Within DFT-PBE, ordered Sn0.5Ge1.5SiN4 in Pm (shear strain of +3% between the [010] and [001] directions) is found to have a harmonic mean of the directional hole effective masses of 1.541 m_e, a strain energy per atom of 1.964 meV atom⁻¹ and a shear stress τ of 1.597 GPa.
Within DFT-PBE, Al3Y5O12 in P-1 (remark: doubtful) is found to have a harmonic mean of the directional hole effective masses of 1.186 m_e.
Within DFT (LDA), CuNaCl2 in R-3m (remark: doubtful) is found to have a harmonic mean of the directional hole effective masses of 1.803 m_e.
Within GFN1-xTB (tight binding), ordered Sn0.125Si0.875C in R3m is found to have a harmonic mean of the directional hole effective masses of 1.568 m_e.
Within DFT-r2SCAN, PtCs2Br3F3 in Fmm2 (remark: doubtful) is found to have a harmonic mean of the directional hole effective masses of 1.321 m_e.
Within GLLB-SC, NaCO2 in P21/c (-0.5% uniaxial strain along [010]) (remark: doubtful: the differences between the cells may be largely numerical noise or rounding) is found to have a harmonic mean of the directional hole effective masses of 2.907 m_e.
Within DFT-PBEsol, TaSbO5 in P2/m is found to have a harmonic mean of the directional hole effective masses of 1.589 m_e.
zirconium germanate in Pmn2_1 (+3% biaxial (100) strain at constant perpendicular cell length) was studied in AM05, where its harmonic mean of the directional hole effective masses equals 1.959 m_e.
ordered Al0.6Ga0.4P0.2As0.8 in R3m was studied in PBE+D3(BJ), where its harmonic mean of the directional hole effective masses equals 0.188 m_e.
Within DFT-PBEsol, SnAg2BaS4 in I222 (remark: doubtful: the gap is so narrow that the bands may be inverted) is found to have a harmonic mean of the directional hole effective masses of 0.384 m_e.
silver sulfide in Pn-3m was studied in DFT (LDA), where its harmonic mean of the directional hole effective masses equals 0.478 m_e, its C11 equals 61.42 GPa, its C12 equals 63.13 GPa and its C44 equals -3.32 GPa. In the lab, Ag2S (β) shows a hole mass of 0.23 m_e.
scandium oxide in R3m was studied in DFT-r2SCAN, where its harmonic mean of the directional hole effective masses equals 0.992 m_e.
InSc2YN4 in R3m was studied in DFT-r2SCAN, where its harmonic mean of the directional hole effective masses equals 0.433 m_e.
Within r2SCAN+rVV10, NbBiBa2O6 in Pmm2 (remark: doubtful) is found to have a harmonic mean of the directional hole effective masses of 1.029 m_e.
Ge2SSe in Pmm2 was studied in GLLB-SC, where its harmonic mean of the directional hole effective masses equals 0.122 m_e.
AlGa3P4 in P-43m (+1.2% biaxial strain in the (001) plane) was studied in WC, where its harmonic mean of the directional hole effective masses equals 0.234 m_e.
SnSiO4 in P-3m1 was studied in DFT-PBE, where its harmonic mean of the directional hole effective masses equals 2.440 m_e, its Hill-averaged shear modulus GH equals 24.14 GPa, its Young's modulus (Voigt–Reuss–Hill average) equals 66.91 GPa, its C11 equals 126.4 GPa, its C12 equals 69.09 GPa and its C13 equals 75.17 GPa.
IrP2 in P21/c was studied in DFT (LDA) (remark: doubtful), where its harmonic mean of the directional hole effective masses equals 0.444 m_e.
WSnO5 in Pmn2_1 (+2.4% strain along [001], no Poisson relaxation) was studied in DFT-PBE, where its harmonic mean of the directional hole effective masses equals 2.332 m_e, its strain energy per atom equals 4.303 meV atom⁻¹ and its longitudinal stress in uniaxial tension (+) or compression (−) equals 4.147 GPa.
LiAsI4 in C2/m was studied in PBEsol+D3, where its harmonic mean of the directional hole effective masses equals 0.853 m_e, its Hill-averaged shear modulus GH equals 13.17 GPa, its Young's modulus (Voigt–Reuss–Hill average) equals 33.05 GPa and its isotropic Poisson ratio (VRH) equals 0.255.
ordered SnS1.5Se0.5 in Imm2 (uniaxial strain ε = +1.2% along [100]) was studied in DFT-PBEsol (remark: doubtful), where its harmonic mean of the directional hole effective masses equals 0.617 m_e.
Al2GaSbAs2 in I-4m2 (P = 2 GPa) was studied in DFT-PBE, where its harmonic mean of the directional hole effective masses equals 0.156 m_e.
Within GFN1-xTB (tight binding), HfTi3O8 in Pm (+1% biaxial strain in the (001) plane) (remark: doubtful: it relaxed to a cell whose proportions differ from the given one's by over 8%) is found to have a harmonic mean of the directional hole effective masses of 1.569 m_e, a strain energy per atom of 0.495 meV atom⁻¹ and a ⟨σ∥⟩ (tension positive) of 0.512 GPa.
Within MS2, HgZnSiSe4 in I-4 is found to have a harmonic mean of the directional hole effective masses of 0.810 m_e.
Within DFT-PBEsol, Ge2COS in Cc (+1.5% biaxial strain in the (001) plane) is found to have a harmonic mean of the directional hole effective masses of 1.589 m_e.
ordered Sn1.5GeSi0.5N4 in C2/m (uniaxial strain ε = +1% along [001]) was studied in DFT-PBEsol (remark: doubtful), where its harmonic mean of the directional hole effective masses equals 0.936 m_e.
ordered Mg0.625Cd0.375S in Cmm2 was studied in DFT-PBEsol, where its harmonic mean of the directional hole effective masses equals 0.578 m_e and its total-energy difference E − E(ordered P-4) equals 1.388 meV atom⁻¹.
Within GFN1-xTB (tight binding), GeSi5N8 in Pm (-0.75% biaxial strain in the (001) plane) is found to have a harmonic mean of the directional hole effective masses of 1.859 m_e, a strain energy per atom of 1.316 meV atom⁻¹ and a ⟨σ∥⟩ (tension positive) of -2.444 GPa.
Within DFT-PBEsol, Cs2PbSnI6 in P4/mmm is found to have a harmonic mean of the directional hole effective masses of 0.088 m_e.
Within GLLB-SC, Al4GaInP6 in C222 (uniaxial strain ε = +0.75% along [010]) is found to have a harmonic mean of the directional hole effective masses of 0.340 m_e.
ordered Sn0.25Ge0.75S in Pm (constrained to the SnGe3Se4 lattice) was studied in DFT (LDA) (remark: doubtful), where its harmonic mean of the directional hole effective masses equals 0.720 m_e.
Cd2TeSe in Cm (-3% uniaxial strain along [010]) was studied in r2SCAN+D3(BJ), where its harmonic mean of the directional hole effective masses equals 0.241 m_e.